{"formula": "Ga2O", "sg": "P21/c", "xc": "DFT (r2SCAN)", "formation energy [eV/atom]": -1.11, "observed": "Ga2O (phase not stated): formation enthalpy -85 kcal/mol (298 K)"}
{"formula": "PdAs2", "sg": "Pnnm", "case": "no spin", "xc": "r2SCAN+rVV10", "calculated band gap [eV]": 0.00}
{"formula": "CrNb6O4", "sg": "P4/mmm", "xc": "DFT (PBEsol)", "density [g/cm³]": 7.81, "energy above competing phases [meV/atom]": 119, "states at Fermi level [per eV per atom]": 0.71}
{"formula": "(211) tetragonal TiNi4P2 surface", "sg": "P42/mnm", "xc": "DFT (r2SCAN)", "surface energy [J/m2]": 1.80}
{"formula": "monoclinic GaNbO4", "sg": "C2/m", "xc": "DFT (r2SCAN)", "shear modulus [GPa]": 67, "Young's modulus [GPa]": 180}
{"formula": "YTiN", "sg": "P-3", "xc": "DFT (r2SCAN)", "density [g/cm³]": 5.01, "energy above competing phases [meV/atom]": 84, "cohesive energy [eV/atom]": 5.83, "states at Fermi level [per eV per atom]": 0.57}
{"formula": "cubic Sc2Fe3Si3", "sg": "Im-3m", "xc": "DFT (r2SCAN)", "density [g/cm³]": 4.56, "energy above competing phases [meV/atom]": 215, "cohesive energy [eV/atom]": 4.87, "states at Fermi level [per eV per atom]": 0.52}
{"formula": "trigonal NaSr3Nb6W3Te3O36", "sg": "P-3m1", "xc": "DFT (r2SCAN)", "volume [Å³/atom]": 13.8}
{"formula": "Cu4OSe", "sg": "Cmc21", "xc": "r2SCAN+rVV10", "net magnetic moment [μB/atom]": 0.00}
{"formula": "NaAg3Hf2O6", "sg": "P6322", "xc": "DFT (r2SCAN)", "calculated least direct gap [eV]": 2.31}
{"formula": "tetragonal CaNb6Ga", "sg": "P4/nmm", "xc": "DFT (r2SCAN)", "volume [Å³/atom]": 19.4}
{"formula": "triclinic BiTi2O6", "sg": "P-1", "xc": "r2SCAN+rVV10", "formation energy [eV/atom]": -2.63}
{"formula": "orthorhombic KNa3Cd2Bi2O", "sg": "Immm", "xc": "r2SCAN+rVV10", "volume [Å³/atom]": 24.5}
{"formula": "Ti6Ge", "sg": "C2/m", "xc": "DFT (r2SCAN)", "density [g/cm³]": 5.09, "energy above competing phases [meV/atom]": 85, "cohesive energy [eV/atom]": 4.77, "states at Fermi level [per eV per atom]": 1.02}
{"formula": "CaB2O4", "sg": "P21/c", "xc": "DFT (r2SCAN)", "density [g/cm³]": 3.33, "energy above competing phases [meV/atom]": 28, "cohesive energy [eV/atom]": 6.60, "observed": "CaB2O4 (calciborite, Pccn): density 2.88 g/cm³ (measured specific gravity)"}
{"formula": "Al6ON3", "sg": "P3m1", "xc": "DFT (r2SCAN)", "formation energy [eV/atom]": -1.43}
{"formula": "(001) monoclinic TaOI2Br surface", "sg": "C2/m", "xc": "r2SCAN+rVV10", "surface energy [J/m2]": 0.13}
{"formula": "Sc2Ir5SnB2", "sg": "P4/mbm", "case": "(110) surface", "xc": "DFT (r2SCAN)", "surface energy [J/m2]": 1.88}
{"formula": "tetragonal Ba2Zn2Be2Mn2As2Te5", "sg": "I-4m2", "xc": "r2SCAN+rVV10", "density [g/cm³]": 5.63, "energy above competing phases [meV/atom]": 66, "cohesive energy [eV/atom]": 3.57}
{"formula": "orthorhombic KCuCl3", "sg": "Ibam", "xc": "r2SCAN+U", "largest atomic moment [μB]": 0.49, "magnetisation [T]": 0.00, "lead of parallel spins over the best other order [meV per magnetic atom]": -112.7}
{"formula": "orthorhombic HfWRu", "sg": "Cmmm", "xc": "DFT (r2SCAN)", "net magnetic moment [μB/atom]": 0.00}
{"formula": "(011) orthorhombic HfZn3 surface", "sg": "Imma", "xc": "DFT (r2SCAN)", "work function [eV]": 4.00}
{"formula": "(01-11) trigonal Cr2Mn3H5 surface", "sg": "P-3m1", "xc": "DFT (r2SCAN)", "surface energy [J/m2]": 1.13}
{"formula": "CrSn2O6", "sg": "Pmn21", "xc": "r2SCAN+U+rVV10", "remark": "the magnetic order is undecided", "net magnetic moment [μB/atom]": 0.22}